Compound & System & Functional & Remark & Result \\
\hline
Ca-substituted Zn0.67Mg0.33O in the zinc blende structure, with a Ca cation site fraction of 8.33% & stress-free, one quasi-random Zn28Mg16Ca4O48 cell & r2SCAN+rVV10 & - & average QTAIM atomic charge of Zn 1.26 e; average QTAIM atomic charge of Mg 1.73 e; average QTAIM atomic charge of Ca 1.52 e; average QTAIM atomic charge of O -1.44 e \\
Si3N4(0001) (β phase, NH2: 6.0 nm⁻², NH: 6.0 nm⁻²) & B atom (in BClH3N2; bonded to N and Cl, and to N of the surface) of the adsorbed product of the step N-BCl2* + N2H4 → N-BCl(NHNH2)* + HCl (earlier: BCl3 binds at N-H and loses Cl as HCl), coverage 0.67 per nm² & HSE06 ΔSCF on r2SCAN+rVV10 geometries & its lab check passed, but had no case like this; the product may have lower forms & B 1s core-level binding energy (CLBE, from the surface's pre-adsorption vacuum level, aligned to one measured peak) 195.09 eV \\
amorphous InGaZnO4 of low density (5.24 g/cm³) & In atom (neighbours O at 2.08, 2.08, 2.09, 2.20 and 2.28 Å; nearest metal Zn at 3.09 Å; 4.31 Å from the defect) at an O vacancy holding one H (charge 0; as H on metal; the missing O was bonded to 2 In and 2 Zn; nearest metals In at 2.0 Å, Zn at 2.2 Å, Zn at 2.2 Å, In at 2.2 Å and Ga at 2.7 Å) & HSE06 on r2SCAN geometries & a learned potential made the glass; it may ionize in a larger cell; this form is never the stable one in HSE06 & s-orbital spin population in the atom's PAW sphere 0.004 electrons; α minus β p-electron population in the atom's PAW sphere 0.003 electrons; d spin density integrated over the atom's PAW sphere 0.001 electrons \\
Er-doped polar orthorhombic HfO2 (Pca2₁) with Er on 6.25% of cation sites and charge-compensating vacancies on 1.56% of O sites & (111) film at +2% biaxial strain, one quasi-random Hf30Er2O63 cell, lowest unconstrained path found for polarization reversal in 32 formula units & HSE06 on r2SCAN+rVV10 geometries & the saddle is unconfirmed; 4f levels left out & computed band-gap energy (at the transition state) 5.51 eV \\